Within DFT-HSE06, Nb substituting for Mo in W2MoSe2Te4 (P-6m2) (1 in 4) is found to have a computed highest occupied to lowest unoccupied eigenvalue gap of 0.000 eV.

Within CAM-B3LYP, V substituting for Mo in ZnMoO4 (P21/c) (1 in 4) is found to have a computed highest occupied to lowest unoccupied eigenvalue gap of 5.498 eV, a total magnetic moment per cell of 1 μB and a highest spin magnetic moment among all atomic sites of 0.786 μB.